- clean (110) surface of tungsten, reaction [C4H10O3P]H* + Hf(MeCp)2Me(OMe) → [C4H10O3P]Hf(MeCp)2(OMe)* + CH4 (Hf(MeCp)2Me(OMe) = methoxo(methyl)bis(methylcyclopentadienyl)hafnium) at a full inhibitor layer of butylphosphonic acid (bound by BuPO3H2 → PC4H10O3* + ½ H2; 5.4 per nm²), 1.48 nm² slab cell, gas phase at 10 Pa: transition-state theory on optB88-vdW//r2SCAN+rVV10 (remark: not checked against measurements; from a constrained structure, not a true saddle; with estimated vibrations) Arrhenius activation energy of the reaction from the adsorbed state at 250 °C 4.99 eV, log10 k$_{fwd}$ (k$_{fwd}$ in s⁻¹, adsorbed reactant) at 250 °C -38.3, decadic logarithm of the reaction probability per incident molecule at 250 °C -50.3
- amorphous Si$_3$N$_4$ with 4.3 NH$_2$ and 4.3 NH per 100 Å² of surface, reaction [C6H4S]H* + RuO4 → [C6H4S]ORuO2(OH)* at a full inhibitor layer of benzenethiol (bound by PhSH + NH2* → C6H5S* + NH3; 3.4 per nm²), 1.16 nm² slab cell, gas phase at 10 Pa: transition-state theory on optB88-vdW//r2SCAN+rVV10 (remark: not checked against measurements; its edge-sharing tetrahedra may be unusually reactive; one patch of a glass that a learned potential made; the slab has a lower form; with estimated vibrations) Arrhenius activation energy of the reaction from the adsorbed state at 250 °C 0.67 eV, log10 k$_{fwd}$ (k$_{fwd}$ in s⁻¹, adsorbed reactant) at 250 °C 5.5, log10 of the backward rate constant (s⁻¹) at 250 °C -2.9, decadic logarithm of the reaction probability per incident molecule at 250 °C -6.8
- amorphous HfO$_2$ surface bearing 6.7 OH groups per nm², reaction [C2H5O]* + HfCl4 → Cl* + [C2H5O]HfCl3 at a full inhibitor layer of ethanol (bound by EtOH + OH* → C2H5O* + H2O; 5.9 per nm²), 1.19 nm² slab cell, gas phase at 10 Pa: transition-state theory on HSE06-D3(BJ)//r2SCAN+rVV10 (remark: not checked against measurements; from a constrained structure, not a true saddle; one patch of a glass that a learned potential made; the top may be a constrained point on the way into the layer; with estimated vibrations) Arrhenius activation energy of the reaction from the adsorbed state at 250 °C 0.50 eV, log10 k$_{fwd}$ (k$_{fwd}$ in s⁻¹, adsorbed reactant) at 250 °C 7.2, decadic logarithm of the reaction probability per incident molecule at 250 °C -3.2
- amorphous Al$_2$O$_3$ surface bearing 7.2 OH groups per nm², reaction [C4H12NSi]* + Mo(cht)(CO)3 → [C4H12NSi]Mo(cht)(CO)2* + CO (Mo(cht)(CO)3 = tricarbonyl(cycloheptatriene)molybdenum) at a full inhibitor layer of bis(dimethylamino)dimethylsilane (bound by SiMe2(NMe2)2 + H* → SiC4H12N* + C2H7N; 1.8 per nm²), 1.11 nm² slab cell, gas phase at 10 Pa: transition-state theory on optB88-vdW//r2SCAN+rVV10 (remark: not checked against measurements; a spectator ligand has slipped on or left its metal; an unconfirmed saddle; one patch of a glass that a learned potential made; the slab has a lower form; with estimated vibrations) Arrhenius activation energy of the reaction from the adsorbed state at 250 °C 1.79 eV, log10 k$_{fwd}$ (k$_{fwd}$ in s⁻¹, adsorbed reactant) at 250 °C -5.4, log10 of the backward rate constant (s⁻¹) at 250 °C 10.2, decadic logarithm of the reaction probability per incident molecule at 250 °C -16.2
- bare Ru(0001), reaction RuCp2 → C10H9Ru* + H* (by C-H scission; RuCp2 = bis(cyclopentadienyl)ruthenium) at a full inhibitor layer of trimethoxy(propyl)silane (bound by Si(nPr)(OMe)3 → SiC6H15O3* + ½ H2; 1.9 per nm²), 1.57 nm² cell, gas at 10 Pa: transition-state theory on r2SCAN+rVV10 (remark: not checked against measurements; the inhibitors move aside, over an unknown barrier; with estimated vibrations) Arrhenius activation energy of the reaction from the adsorbed state at 250 °C 0.75 eV, base-10 logarithm of the Arrhenius A factor for reaction from the adsorbed precursor state in s⁻¹ at 250 °C 12.1, log10 k$_{fwd}$ (k$_{fwd}$ in s⁻¹, adsorbed reactant) at 250 °C 4.8, log10 of the backward rate constant (s⁻¹) at 250 °C 6.8, decadic logarithm of the reaction probability per incident molecule at 250 °C -5.5
- amorphous SiO2 with 4.1 OH per nm², reaction O-H* + HfCpCl3 → O-Hf(C5H5)Cl2* + HCl (HfCpCl3 = trichloro(cyclopentadienyl)hafnium) at a full inhibitor layer of (dimethylamino)trimethylsilane (bound by SiMe3(NMe2) + H* → SiC3H9* + C2H7N; 2.8 per nm²), less one molecule per cell,, 1.45 nm² cell, gas at 10 Pa: transition-state theory on rev-vdW-DF2//r2SCAN+rVV10 (remark: not checked against measurements; one patch of a glass that a learned potential made; the slab has a lower form; with estimated vibrations) Arrhenius activation energy of the reaction from the adsorbed state at 250 °C 0.69 eV, log10 k$_{fwd}$ (k$_{fwd}$ in s⁻¹, adsorbed reactant) at 250 °C 5.3, log10 of the backward rate constant (s⁻¹) at 250 °C 10.0, decadic logarithm of the reaction probability per incident molecule at 250 °C -7.0
- Cu$_2$O(100) with 5.6 bridging OH/nm² (model of native copper oxide), reaction O-H* + HfCp2Me2 → O-Hf(C5H5)2Me* + CH4 (HfCp2Me2 = bis(cyclopentadienyl)dimethylhafnium), 1.43 nm² slab cell, gas phase at 10 Pa: transition-state theory on r2SCAN+rVV10 (remark: this method missed its lab check on sticking probabilities) Arrhenius activation energy of the reaction from the adsorbed state at 250 °C 0.29 eV, base-10 logarithm of the Arrhenius A factor for reaction from the adsorbed precursor state in s⁻¹ at 250 °C 11.1, log10 k$_{fwd}$ (k$_{fwd}$ in s⁻¹, adsorbed reactant) at 250 °C 8.3, log10 of the backward rate constant (s⁻¹) at 250 °C -8.9, decadic logarithm of the reaction probability per incident molecule at 250 °C -0.8
- amorphous Ta$_2$O$_5$ surface bearing 4.7 OH groups per nm², reaction O-H* + Ru(chd)(CO)3 → O-Ru(CO)3(chd·H)* (Ru(chd)(CO)3 = tricarbonyl(1,3-cyclohexadiene)ruthenium), 1.27 nm² slab cell, gas phase at 10 Pa: transition-state theory on ωB97M-V//r2SCAN+rVV10 (remark: r2SCAN+rVV10 missed its lab check on sticking probabilities; one patch of a glass that a learned potential made; the slab has a lower form; with estimated vibrations) Arrhenius activation energy of the reaction from the adsorbed state at 250 °C 1.31 eV, log10 k$_{fwd}$ (k$_{fwd}$ in s⁻¹, adsorbed reactant) at 250 °C -1.0, log10 of the forward rate per site in s⁻¹ at 250 °C, ignoring the reverse reaction -5.2